Simulation summary

We ran r2SCAN on an isolated La atom dissolved in sp²-bonded a-BN (charge +3, Fermi level at mid-gap, mean over cells' lowest sites) (remark: not checked against measurements; the glass is a bond-switching model; the glass settled further in some cells) and found that its formation energy with μ_La = E(bulk La) is -1.08 eV and its solution energy relative to a free La atom is -5.01 eV. When an Ga atom dissolved interstitially in amorphous Si4O5N2 (charge +2, Fermi level at mid-gap, mean over cells' lowest sites) is calculated with PBEsol on r²SCAN geometries (remark: not checked against measurements; a learned potential made the glass; charge or spin leaves the guest in some cells), the formation energy with μ_Ga = E(bulk Ga) is 2.99 eV and the solution energy relative to a free Ga atom is -0.07 eV.